{"formula": "the reaction HF* → F* + H* on Ru(0001) precovered with 9.8 F per nm²", "case": "1.02 nm² cell", "xc": "r2SCAN+rVV10//rev-vdW-DF2", "remark": "the same calculation in rev-vdW-DF2 missed its lab check on clean surfaces' barriers; the barrier may be too high, as the path starts above the reactants' lowest state; the layer rearranges into a higher form than its reference, and a lower one may exist", "reverse activation barrier from the separately adsorbed products [eV]": 1.29, "energy of the activated complex relative to the reactant in the gas phase [eV]": 0.82}
{"formula": "SiH4* → SiH3* + H* on Si-terminated C54-TiSi2(111) with preadsorbed CH3CH(CH3)O at 4.4 nm⁻²", "case": "lateral cell area: 1.36 nm²", "xc": "RPBE//rev-vdW-DF2", "remark": "the surface itself rearranges; an adsorbed state may be short-lived; the layer has a lower arrangement that the search missed; counts from the reactant's rearranged layer; the top may be too high, as its layer is in a higher form than the reactant's; the search may have missed a lower arrangement of the layer", "reverse activation barrier from the separately adsorbed products [eV]": 0.64}
{"formula": "the reaction CHC* → CH* + C* on Al/Sc-terminated Al3Sc(111) precovered with 13.8 N per nm²", "case": "1.16 nm² cell", "xc": "optB88-vdW//rev-vdW-DF2", "remark": "the same calculation in rev-vdW-DF2 missed its lab check on clean surfaces' barriers; the surface itself rearranges; the layer rearranges into a higher form than its reference, and a lower one may exist; an adsorbed state may be short-lived; an adsorbed atom has sunk below the surface; the layer has a lower arrangement that the search missed; the barrier may be too high, as the path starts above the reactants' lowest state; counts from the reactant's rearranged layer; the top may be too high, as its layer is in a higher form than the reactant's; the layer is metastable", "reverse activation barrier from the separately adsorbed products [eV]": 2.66}
{"formula": "dissociation of adsorbed H2 into 2 adsorbed H atoms on Mo(110) at a H precoverage of 8.0 nm⁻²", "case": "lateral cell area: 1.12 nm²", "xc": "rev-vdW-DF2", "remark": "this method missed its lab check on clean surfaces' barriers", "reverse activation barrier from the separately adsorbed products [eV]": 1.05, "energy of the activated complex relative to the reactant in the gas phase [eV]": -0.24, "change in apparent activation energy relative to the clean surface, both measured from the gas phase [eV]": 0.09}
{"formula": "Si2H6(ads) → SiH3SiH2(ads) + H(ads) on acetylacetonate-covered Ir(111) (3.1 ligands/nm²)", "case": "1.61 nm² cell, acac: acetylacetonate", "xc": "rev-vdW-DF2", "remark": "this method missed its lab check on clean surfaces' barriers; the layer rearranges into a lower form than its reference; the layer rearranges into a higher form than its reference, and a lower one may exist; the layer has a lower arrangement that the search missed; the barrier may be too high, as the path starts above the reactants' lowest state; the search may have missed a lower arrangement of the layer; the saddle is mainly another motion than the bond's breaking", "reverse activation barrier from the separately adsorbed products [eV]": 2.04}
{"formula": "dissociation of adsorbed HCOOH into adsorbed HCOO and H on CO-precovered Rh(111) (9.9 CO per nm²)", "case": "lateral cell area: 1.01 nm²", "xc": "RPBE//rev-vdW-DF2", "remark": "the barrier may be too high, as the path starts above the reactants' lowest state", "reverse activation barrier from the separately adsorbed products [eV]": 0.54}
{"formula": "the reaction Ni(CH2CHCH2)(Cp)* → Ni(CH2CHCH2)* + (Cp)* on Al/Ni-terminated NiAl(110) precovered with 12.8 Al per nm²", "case": "0.94 nm² cell", "xc": "r2SCAN+rVV10//rev-vdW-DF2", "remark": "the same calculation in rev-vdW-DF2 missed its lab check on clean surfaces' barriers; the surface itself rearranges; DFT didn't follow the whole path", "reverse activation barrier from the separately adsorbed products [eV]": 2.82}
{"formula": "reaction CuCl* + Al* → AlCl* + Cu* on Al-terminated θ-CuAl2(001) precovered with 15.7 Al per nm²", "case": "lateral cell area: 1.46 nm²", "xc": "rev-vdW-DF2", "remark": "this method missed its lab check on clean surfaces' barriers; the surface itself rearranges; an adsorbed state may be short-lived; the barrier may be too low, as DFT didn't follow the whole path; only an estimate, as no saddle converged", "reverse activation barrier from the separately adsorbed products [eV]": 0.82}
{"formula": "splitting of surface-bound SiH2 into surface-bound SiH and H on the Co/Si-terminated (100) face of CoSi already carrying 12.8 adsorbed silicon atoms per square nanometer", "case": "lateral cell area: 1.17 nm²", "xc": "r2SCAN+rVV10//rev-vdW-DF2", "remark": "the same calculation in rev-vdW-DF2 missed its lab check on clean surfaces' barriers; the surface itself rearranges; the layer rearranges into a higher form than its reference, and a lower one may exist; the slab's lower magnetic state isn't used", "reverse activation barrier from the separately adsorbed products [eV]": 0.66}
{"formula": "reaction H2* → 2 H* on Al-terminated RuAl(100) precovered with 7.4 Al per nm²", "case": "lateral cell area: 1.07 nm²", "xc": "rev-vdW-DF2", "remark": "this method missed its lab check on clean surfaces' barriers", "reverse activation barrier from the separately adsorbed products [eV]": 0.67, "energy of the activated complex relative to the reactant in the gas phase [eV]": 0.68, "change in apparent activation energy relative to the clean surface, both measured from the gas phase [eV]": -0.12}
{"formula": "reaction NH* + O* → OH* + N* on Si-terminated CoSi2(111) precovered with 5.4 SiCl per nm²", "case": "lateral cell area: 1.12 nm²", "xc": "RPBE//rev-vdW-DF2", "remark": "the products may have a lower form, or attract; only an estimate, as no saddle converged; the top lies below the separated reactants or products", "reverse activation barrier from the separately adsorbed products [eV]": -0.17}